Simulation summary

compound	method	remark	substitutional calcium energy relative to the most stable calcium state there [eV]	energy difference between the substitutional Ca–vacancy pair on Rh sites and the most stable state of Ca there [eV]
Ca diffusion in the Rh bulk	r²SCAN	this method missed its lab check	0.00	1.36